DFT results

1. Cu5Al (P-62m, #189): PET-OMAD-S (machine-learned potential) E_f -0.13 eV per atom
2. In2Ga2AlN5 (C2), (100) surface, 7.4 Å film: r2SCAN meta-GGA E_vac − E_VBM 4.29 eV
3. Ta2Pd(110) surface (Fmmm, #69), slab thickness = 13.8 Å: HSE12 (remark: doubtful: it includes the strain energy of another functional's geometry) surface formation energy 2.62 J m-2
4. Ta3W (P4/mmm, #123), neutral Ta monovacancy (next to 4 Ta and 4 W), supercell of 32 atoms, under tungsten-rich conditions: r2SCAN meta-GGA ΔE_f 3.83 eV